DFT results

FrCuAm2S4 (Cmcm) | HSE06 | theoretical direct gap Eg^dir 0.64 eV
ZnVO3 (P-1) | r²SCAN+U | elastic stiffness constant C24 -2.7 GPa | elastic stiffness constant C25 -17.1 GPa | elastic stiffness constant C26 20.5 GPa | elastic stiffness constant C34 5.0 GPa | elastic stiffness constant C35 -16.8 GPa | elastic stiffness constant C36 9.2 GPa
La2Au6Ge3 (P-62m) | r2SCAN | Ge quadrupolar coupling constant CQ (absolute value) 6.38 MHz | highest pure quadrupole resonance frequency of germanium 0.992 MHz
monoclinic Ca₂YWO₆ (calcium yttrium tungsten oxide) (P2₁/c, monoclinic) | r²SCAN+U shifted to the HSE06 gap | n (λ = 589 nm, E nearly ⊥ ab) 1.80 | nb(589 nm) 1.97 | refractive index at 589 nm for light polarized at 8° to a 2.02
tetragonal BiAlO₃ (bismuth aluminum oxide) (I4/mcm, tetragonal) | r2SCAN | E_above_hull 93 meV/atom | energy of cohesion 5.10 eV per atom | ρ_calc 8.81 g/cc | ΔEf with SOC -2.122 eV per atom; vs lab value: BiAlO3 (perovskite, R3c): density = 8.201 g/cm³ (from unit-cell volume)
rhombohedral ordered ScTe₀.₅Se₀.₅ (R3m, rhombohedral) | HSE06 | theoretical band gap with SOC 0.00 eV
monoclinic Hf₄GeP₇ (Pm, monoclinic) | r2SCAN | mean atomic volume 16.6 Å³ per atom
hexagonal Pt-In compound Pt₃In (P6₃/mmc, hexagonal) | r2SCAN | enthalpy of formation -0.38 eV per atom